DFT results

Crystal  System  Theory  Result
vapor-phase oxidative addition (OA) step Pt(CH3)2 + HI → PtH(CH3)2I  -  ωB97X-D3(BJ)  Pt partial charge in the first reactant (Hirshfeld scheme) 0.17 e; I–H interatomic distance for the bond undergoing reaction in the second reactant 1.61 Å; Mayer bond order (MBO) of the reactive I–H bond in the second reactant 0.99; Hirshfeld charge at the I center of the second reactant -0.06 e
the gas-phase oxidative addition Pt(CH3)2(CO)2 + SiH4 → PtH(SiH3)(CH3)2(CO)2  -  ωB97X-D3(BJ)  Pt partial charge in the first reactant (Hirshfeld scheme) 0.27 e; Si–H interatomic distance for the bond undergoing reaction in the second reactant 1.48 Å; Mayer bond order (MBO) of the reactive Si–H bond in the second reactant 0.96; Hirshfeld charge at the Si center of the second reactant 0.29 e
the gas-phase oxidative addition PtCl2(CO)2 + SiH2Cl2 → Pt(SiH2Cl)Cl3(CO)2  -  ωB97X-D3(BJ)  Pt partial charge in the first reactant (Hirshfeld scheme) 0.33 e; Si–Cl interatomic distance for the bond undergoing reaction in the second reactant 2.04 Å; Mayer bond order (MBO) of the reactive Si–Cl bond in the second reactant 1.18; Hirshfeld charge at the Si center of the second reactant 0.35 e
vapor-phase oxidative addition (OA) step PtCl2(CO)2 + CH4 → PtH(CH3)Cl2(CO)2  -  ωB97X-D3(BJ)  Pt partial charge in the first reactant (Hirshfeld scheme) 0.33 e; C–H interatomic distance for the bond undergoing reaction in the second reactant 1.10 Å; Mayer bond order (MBO) of the reactive C–H bond in the second reactant 1.00; Hirshfeld charge at the C center of the second reactant -0.17 e
gas-phase oxidative addition Pt(acac)2 + NH3 → PtH(acac)2(NH2)  acac: acetylacetonate  ωB97X-D3(BJ)  Pt partial charge in the first reactant (Hirshfeld scheme) 0.34 e; N–H interatomic distance for the bond undergoing reaction in the second reactant 1.01 Å; Mayer bond order (MBO) of the reactive N–H bond in the second reactant 1.00; Hirshfeld charge at the N center of the second reactant -0.33 e
vapor-phase oxidative addition (OA) step PtCl2(CO)2 + H2O → PtH(OH)Cl2(CO)2  -  ωB97X-D3(BJ)  Pt partial charge in the first reactant (Hirshfeld scheme) 0.33 e; O–H interatomic distance for the bond undergoing reaction in the second reactant 0.96 Å; Mayer bond order (MBO) of the reactive O–H bond in the second reactant 1.00; Hirshfeld charge at the O center of the second reactant -0.33 e
vapor-phase oxidative addition (OA) step PtCl2(CO)2 + SiH4 → PtH(SiH3)Cl2(CO)2  -  ωB97X-D3(BJ)  Pt partial charge in the first reactant (Hirshfeld scheme) 0.33 e; Si–H interatomic distance for the bond undergoing reaction in the second reactant 1.48 Å; Mayer bond order (MBO) of the reactive Si–H bond in the second reactant 0.96; Hirshfeld charge at the Si center of the second reactant 0.29 e